double perovskite Sr2AlNbO6, Co replacing Nb (CoNb), 1 in 4 by PBEsol => M_tot per cell 2 μ_B, highest spin magnetic moment among all atomic sites 1.247 μ_B
Ag3Al5 (P4mm, No. 99), Pb replacing Al (PbAl) (site 5 of 5), 1 in 20 by r2SCAN => near-Fermi-level density of states (DOS, window half-width ≈ 0.4 eV) 0.313 states/eV per atom
Mg4SnSe3Te2 (Cm, No. 8) by PBEsol => average volume per atom 23.7 Å³/atom
Mg5Sc3 (I4/mmm), (100) surface, 12.6 Å film by WC (remark: doubtful: it includes the strain energy of another functional's geometry) => E_surf 1.05 J/m^2
Sc2ZrNiCu2Al3 (Amm2, No. 38) by LDA => near-Fermi-level density of states (DOS, window half-width ≈ 0.4 eV) 0.692 states/eV per atom
Ag3SiTe4 (100) (I-42m, No. 121), 12.3 Å film by PBEsol (remark: doubtful: the cells may differ in a second way, such as a distortion that only some of them made, so their differences needn't come from the stated change) => E_surf 0.29 J/m^2
Ni3In4 (110) (C2/m, No. 12), 7.8 Å film by HISS (remark: doubtful) => near-Fermi-level density of states (DOS, window half-width ≈ 0.2 eV) 0.436 states/eV per atom
LaPt3Al2 (110) (Cmcm, No. 63), 6.3 Å film by r2SCAN => near-Fermi-level density of states (DOS, window half-width ≈ 0.2 eV) 0.586 states/eV per atom